Computed values

crystal & symmetry & method & remark & formation energy [eV/atom] \\
\hline
ordered Hf$_{0.5}$Ti$_{1.5}$Zn & No. 99 & PBEsol & - & -0.16 \\
PtSn$_{2}$Zr$_{2}$S$_{10}$ & No. 164 & HSE06 & doubtful: it includes the strain energy of another functional's geometry & -0.95 \\
TlBiO4 & Cmmm & SevenNet-0 (machine-learned potential) & doubtful: the cells may differ in a second way, such as a distortion that only some of them made, so their differences needn't come from the stated change & -0.77 \\
Au5Cu & P4/mmm & PET-OMAD-S (machine-learned potential) & - & -0.02 \\
K2Rb2SSe & P4mm & r2SCAN & - & -1.16 \\
In$_{4}$NPAs$_{2}$ & No. 115 & PBEsol & - & -0.02 \\
ordered K$_{0.5}$Li$_{0.5}$TaO$_{3}$ & No. 225 & BLYP & - & -2.76 \\
AuNi$_{4}$Hf & No. 216 & vdW-DF-C09 & - & -0.47 \\
CaMgTe$_{2}$ & No. 123 & r2SCAN & - & -1.40 \\
Cu$_{2}$IrTi & No. 129 & optPBE-vdW & - & -0.33 \\
AlZn$_{3}$Mg$_{2}$ & No. 166 & HSE06 & - & -0.07 \\
CdHgZn3Te5 & R3m & PET-OMAD-S (machine-learned potential) & - & -0.32 \\
Zn$_{2}$Cu$_{2}$LaBa & No. 164 & r2SCAN & - & -0.19 \\
P$_{2}$Se & No. 11 & BEEF-vdW & - & 0.02 \\
Cu$_{2}$ScCaSi$_{2}$ & No. 164 & PBEsol & - & -0.58 \\
AgLi$_{3}$Sr$_{3}$BaAs$_{4}$ & No. 8 & PBEsol & - & -0.97 \\
SrMg5Bi4 & P-3m1 & LDA & - & -0.46 \\
Al3N2As & P63mc & HSE06 & doubtful: it includes the strain energy of another functional's geometry & -0.83 \\
AgCu$_{3}$Cs$_{4}$ & No. 25 & r2SCAN & - & 0.28 \\
AgLi$_{5}$Sb$_{2}$O$_{8}$ & No. 81 & PBEsol & - & -1.51 \\
ReBa$_{2}$H$_{7}$ & No. 8 & r2SCAN & - & -0.51 \\
LaCu3 & R-3m & HSE06 & - & -0.16 \\
Ga$_{3}$AlIn$_{2}$P$_{6}$ & No. 1 & PBEsol & - & -0.36 \\
WSnS$_{2}$Te$_{2}$ & No. 187 & rVV10 & - & -0.11 \\
ZrSiSb$_{2}$ & No. 38 & MS-PBEl & doubtful: it includes the strain energy of another functional's geometry & -0.40 \\
Ca6ZrSe8 & Fm-3m & PET-OMAD-S (machine-learned potential) & - & -1.90 \\
ordered Cd$_{0.5}$Mg$_{0.5}$Se$_{0.25}$S$_{0.75}$ & No. 5 & HSE06 & - & -1.15 \\
PbCu$_{5}$ & No. 155 & r2SCAN & - & 0.21 \\
ordered LuIn$_{1.5}$Ga$_{1.5}$N$_{4}$ & No. 156 & LDA & doubtful: it includes the strain energy of another functional's geometry & -0.72 \\
Hg$_{2}$Cu$_{2}$MgSr & No. 164 & PET-OMAD-S (machine-learned potential) & - & -0.25 \\
CoYSi & No. 129 & mBEEF & - & -0.73 \\
Al$_{4}$CuAg & No. 123 & r²SCAN+D3(BJ) & - & -0.08 \\